Calculated properties

We ran r2SCAN on Tl4UO5 (I4/m) and found that its G-modulus is 19.9 GPa, its modulus of elasticity is 51.5 GPa, its Poisson's ratio (μ) is 0.29, its D_calc is 9.59 g/cm3, its incompressibility K is 37.6 GPa and its universal anisotropy factor A_U is 0.74.
When LaCoRhAs2 (No. 129) is calculated with r2SCAN, the G-modulus is 75.7 GPa, the modulus of elasticity is 193 GPa, the Poisson's ratio (μ) is 0.27, the D_calc is 8.64 g/cm3, the incompressibility K is 143 GPa and the universal anisotropy factor A_U is 0.09.
We ran r2SCAN on YRhC2 (Amm2) and found that its G-modulus is 75.7 GPa, its modulus of elasticity is 196 GPa, its Poisson's ratio (μ) is 0.30, its D_calc is 6.72 g/cm3, its incompressibility K is 148 GPa and its universal anisotropy factor A_U is 0.75.
When Ba2Y3Si2O8F5 (No. 32) is calculated with r2SCAN, the G-modulus is 45.5 GPa, the modulus of elasticity is 118 GPa, the Poisson's ratio (μ) is 0.30, the D_calc is 4.77 g/cm3, the incompressibility K is 95.0 GPa and the universal anisotropy factor A_U is 0.26.
When Sc6Ru5Ga (No. 71) is calculated with r2SCAN, the G-modulus is 64.9 GPa, the modulus of elasticity is 169 GPa, the Poisson's ratio (μ) is 0.30, the D_calc is 7.04 g/cm3, the incompressibility K is 140 GPa and the universal anisotropy factor A_U is 0.06.
We ran r2SCAN on Ca2RhPt3Si4 (No. 115) and found that its G-modulus is 62.1 GPa, its modulus of elasticity is 163 GPa, its Poisson's ratio (μ) is 0.31, its D_calc is 8.58 g/cm3, its incompressibility K is 145 GPa and its universal anisotropy factor A_U is 0.08.
When ZnGa2SiAs4 (I-42m) is calculated with r2SCAN, the G-modulus is 48.1 GPa, the modulus of elasticity is 119 GPa, the Poisson's ratio (μ) is 0.23, the D_calc is 5.00 g/cm3, the incompressibility K is 74.6 GPa and the universal anisotropy factor A_U is 0.45.
We ran r2SCAN on Ca2AgIn3 (No. 25) and found that its G-modulus is 30.3 GPa, its modulus of elasticity is 74.2 GPa, its Poisson's ratio (μ) is 0.23, its D_calc is 5.71 g/cm3, its incompressibility K is 41.6 GPa and its universal anisotropy factor A_U is 0.54.